Simulation summary

We ran r2SCAN+rVV10 on methoxo(methyl)bis(methylcyclopentadienyl)hafnium adsorbed on Si(100)-(2×1), with one Cl on each dimer atom (1.18 nm² cell) and found that its shortest hydrogen–chlorine distance, from the molecule to the surface is 2.78 Å.
We ran r2SCAN+rVV10 on bis(cyclopentadienyl)ruthenium adsorbed on β-Si3N4(0001) slab with surface densities of 6.0 nm⁻² for Cl and 6.0 nm⁻² for NH (1.50 nm² surface unit cell) and found that its shortest hydrogen–chlorine distance, from the molecule to the surface is 2.83 Å and its net charge of the adsorbed molecule by Bader charge analysis is 0.00 e.
We ran r2SCAN+rVV10 on H2 adsorbed on amorphous SiO2 surface of 4.1 OH/nm² carrying the O-WCl4* product of the WCl5 step O-H* + WCl5 → O-WCl4* + HCl (1.45 nm² surface unit cell) (remark: one patch of a glass that a learned potential made; the precursor's own reaction is doubtful; the slab has a lower form) and found that its shortest hydrogen–chlorine distance, from the molecule to the surface is 3.14 Å and its net charge of the adsorbed molecule by Bader charge analysis is 0.00 e.